Computed values

crystal	case	method	remark	result
Sn + Cs system (two neutral atoms in free space)	lowest electronic state found, relative to the separated-atom limit	scalar-relativistic LDA	not checked against measurements	V(r = 1.4 Å) 66.29 eV; V(r = 1.5 Å) 46.52 eV; V(r = 1.6 Å) 32.62 eV; V(r = 1.8 Å) 15.78 eV; V(r = 2 Å) 7.291 eV; V(r = 2.2 Å) 3.018 eV
the gas-phase dissociation Zr(OiPr)2⁻ → Zr(OiPr) + OiPr⁻	-	ωB97M-V//ωB97X-D3(BJ)	not checked against measurements	dissociation energy at 0 K 3.86 eV
Li + Hf system (two neutral atoms in free space)	lowest electronic state found, head-on collision, vs. center-of-mass energy	scalar-relativistic PBE0	not checked against measurements; lacks spin-orbit coupling, which matters here	classical turning point at 1 eV 1.912 Å; classical turning point at 3 eV 1.613 Å; classical turning point at 10 eV 1.273 Å; classical turning point at 30 eV 1.012 Å; classical turning point at 100 eV 0.742 Å
individual molybdenum adatom on a two-monolayer pseudomorphic cobalt film on Cu(100)	-	transition-state theory on PBEsol	not checked against measurements; functionals disagree on its spin; the added element's arrangement is assumed	single-path hopping rate in the most favorable direction at 25 °C 14 s⁻¹; single-path hopping rate in the most favorable direction at 100 °C 2300 s⁻¹; single-path hopping rate in the most favorable direction at 250 °C 810000 s⁻¹; single-path hopping rate in the most favorable direction at 400 °C 2.1e+07 s⁻¹
pre-reaction complex of the gas-phase protolysis Al(CH<sub>3</sub>)<sub>3</sub> + CH<sub>3</sub>CH(CH<sub>3</sub>)OH → Al(CH<sub>3</sub>CH(CH<sub>3</sub>)O)(CH<sub>3</sub>)<sub>2</sub> + CH<sub>4</sub>	S = 0	ωB97X-D3(BJ)	-	Al-C bond length (bond that breaks during the reaction) 1.98 Å; Mayer bond order for the aluminum–carbon bond that undergoes cleavage in the reaction 1.02; H-O bond length (bond that breaks during the reaction) 0.97 Å; Mayer bond order for the hydrogen–oxygen bond that undergoes cleavage in the reaction 0.94; d(Al–O) for the bond formed by the reaction 2.00 Å; Al-O Mayer bond order (bond formed by the reaction) 0.41
3-atom W nanocluster on OH- and H-functionalized Si(100)-(2×1) (one of each per dimer, all OH along one edge of the row)	most stable structure found, including reactions with the surface	r2SCAN+rVV10	this method missed its lab check; it reacts with the surface, and a lower structure may well be missing	energy per atom above the bulk-metal reference 2.80 eV; E<sub>b</sub> = (E<sub>slab</sub> + n E<sub>atom</sub> − E<sub>cluster</sub>/slab)/n 5.55 eV
AlN(10-10) passivated with one NH<sub>2</sub> group on every outermost Al and one H atom on every outermost N	band of the Al-N stretch of NH2 bonded to Al (mixed with the motion of the slab's own bonds; one mode per cell) at the reacting site after the step N-H* + HfCl4 → N-HfCl3* + HCl, A<sub>cell</sub> = 0.9 nm²	HSE06-D3(BJ)	the product may have lower forms	band position (harmonic approximation) 744 cm⁻¹
surface reaction H<sub>2</sub>(ad) → 2 H(ad) on Ru(0001) with coadsorbed CH<sub>2</sub>CHCHCH<sub>2</sub> (2.0 nm⁻²)	lateral cell area: 1.02 nm²	RPBE//rev-vdW-DF2	not checked against measurements; an adsorbed state may be short-lived	reaction energy for separately adsorbed reactants and products -0.68 eV
He + Mg system (two neutral atoms in free space)	lowest-energy electronic solution found, classical scattering integral over the repulsive part of the pair potential, energy as E<sub>CM</sub>	scalar-relativistic ωB97M-V	not checked against measurements	σ<sub>m</sub> at 100 eV 1.08 Å²; σ<sub>m</sub> at 300 eV 0.407 Å²; σ<sub>m</sub> at 1000 eV 0.122 Å²; σ<sub>m</sub> at 3000 eV 0.0347 Å²
β-carborundum	Pt<sub>C</sub>, neutral charge state, defect density 1×10²⁰ cm⁻³	r2SCAN + T-matrix and Boltzmann transport	this method missed its lab check	lattice thermal conductivity at 300 K with defect scattering from the mass difference only 165 W/(m K); lattice thermal conductivity κ<sub>L</sub> at 300 K including only the force-constant perturbation of the defect 282 W/(m K)
splitting of Ti(HF)(NH)F<sub>2</sub>* into Ti(NH)F<sub>2</sub>* + HF* on the mixed nitrogen/titanium-terminated TiN(100) surface	-	RPBE//rev-vdW-DF2	freeing the products takes more than this barrier; no saddle, as the path falls straight to the products; a reactant or product has no intact minimum; the top lies below the separated reactants or products	peak energy of the proposed reaction pathway with respect to the adsorbed reactant -0.19 eV
hydroxyl-covered wurtzite-type ZnO(0001) bearing 5.6 bridge-bonded OH groups per square nanometer	Cl atom (in Cl3Hf; bonded to Hf, and to Zn of the surface; one of 2 alike) of the adsorbed product of the step O-H* + HfCl4 → O-HfCl3* + HCl, 0.92 nm⁻² coverage	r2SCAN on r2SCAN+rVV10 geometries	the slab has an unscreened polarization field; the product may have lower forms	initial-state Bader charge of Cl (no core hole) -0.67 e; final-state partial charge on Cl from Bader analysis, including the charge of the core hole 0.04 e; Bader electrons gained by the adsorbate upon core-hole creation (overestimates the charge transfer) 0.22; spread of the Cl 2p3/2 initial-state shifts across like atoms (highest minus lowest) 0.08 eV